compound; symmetry; functional; maximum directional lattice thermal conductivity at 300 K from the Boltzmann transport equation with r2SCAN [W/(m·K)]
ordered AgIn0.5Ga0.5Te2; I-4; r²SCAN; 1.72
O8 Sn1 Ti3; P2; r²SCAN; 9.57
Y3CuSnSe7; P63; r2SCAN+rVV10; 0.91
Al10 O16 Zn1; R3m; r²SCAN; 22.06